Calculations on tricarbonyl(trimethylenemethane)ruthenium adsorbed on a full inhibitor layer of CF3COOH (bound by CF3COOH + OH* → C2O2F3* + H2O; 3.4 per nm²) on amorphous SiO₂ with 4.1 OH/nm² (surface cell area 1.45 nm², p = 10 Pa) with transition-state theory on HSE06-D3(BJ)//r2SCAN+rVV10 (remark: not checked against measurements; one patch of a glass that a learned potential made; the slab has a lower form; with estimated vibrations) yield a log10 θeq of the intact molecule at 250 °C, neglecting reactions of -9.5.